r²SCAN ΔSCF run on amorphous In-Ga-Zn oxide (In:Ga:Zn = 1:1:2), O atom (of a hydroxyl; neighbours Zn at 2.04 Å (which has 5 O), Ga at 2.10 Å (5 O), Zn at 2.15 Å (5 O); H at 0.973 Å; 0.97 Å from the defect) at interstitial H (charge -1; as a hydroxyl; nearest metals Zn at 2.5 Å, Ga at 2.5 Å, Zn at 2.6 Å, Ga at 2.7 Å and Zn at 2.8 Å) (remark: a learned potential made the glass; metals trap two of the electrons, and in HSE06 such forms are almost never as stable as charge +1; includes a lasting rearrangement of the glass; without the cell's charged background, about 0.2 eV higher per unit of positive charge) finished: O 1s core-level binding energy shift relative to the O average in the defect-free film = 0.61 eV
PBEsol ΔSCF on r²SCAN geometries run on o-Hf0.5Zr0.5O2 layer with a TiN(111) electrode on each side, added O atom (bonded to 6 Ti at 2.21 to 2.24 Å; 3.5 Å into the electrode from the electrode's outer plane that the polarization points towards) at O on N's site (3.5 Å into the electrode from the electrode's outer plane that the polarization points towards) in a stack (remark: atoms' shifts narrowly missed their lab check; one small model of the interface; the stack's own moments are left out; the shift's zero is unsure by a few tenths of an eV; includes this model's interface dipole) finished: O 1s core-level binding-energy shift relative to the mean line 3 to 5.5 Å from the metal in the defect-free orthorhombic Hf0.5Zr0.5O2 = -0.26 eV, initial-state part of the O 1s shift (relative to the mean line 3 to 5.5 Å from the metal in the orthorhombic Hf0.5Zr0.5O2 without the defect) = 0.34 eV, final-state (screening) part of the O 1s shift (relative to the mean line 3 to 5.5 Å from the metal in the orthorhombic Hf0.5Zr0.5O2 without the defect) = -0.60 eV
HSE06 ΔSCF on r²SCAN geometries run on amorphous-phase Ga2O3, O atom (neighbours Ga at 1.82 Å (which has 4 O), Ga at 1.83 Å (4 O), Ga at 2.18 Å (5 O); 2.43 Å from the defect) at an O vacancy (charge +2; the missing O was bonded to 3 Ga; nearest metals Ga at 1.9 Å, Ga at 2.1 Å, Ga at 2.4 Å, Ga at 3.5 Å and Ga at 3.5 Å) (remark: not checked against measurements; a learned potential made the glass; without the cell's charged background, about 0.2 eV higher per unit of positive charge) finished: O 1s core-level binding energy shift relative to the O average in the defect-free film = 0.01 eV
r²SCAN ΔSCF run on Ga-Zn-O in the amorphous phase (Ga:Zn at. ratio 1:1), O atom (of a hydroxyl; neighbours Ga at 1.86 Å (which has 5 O), Zn at 1.94 Å (4 O); H at 0.983 Å; 0.98 Å from the defect) at interstitial H (charge -1; as a hydroxyl; nearest metals Zn at 2.4 Å, Ga at 2.5 Å, Ga at 2.6 Å, Zn at 2.7 Å and Ga at 3.0 Å) (remark: a learned potential made the glass; metals trap two of the electrons; includes a lasting rearrangement of the glass; without the cell's charged background, about 0.2 eV higher per unit of positive charge) finished: O 1s core-level binding energy shift relative to the O average in the defect-free film = 0.83 eV